Simulation summary

r²SCAN+rVV10 run on NbKRb2O4 (No. 121), Ca-for-K substitution (CaK), substituted fraction x = 1/4 (remark: doubtful) finished: net spin moment of the cell = 0.185 μB, largest spin moment on one atom = 0.021 μB
DFT-LDA run on Zr5S2 (C2/c) finished: theoretical band gap = 0.00 eV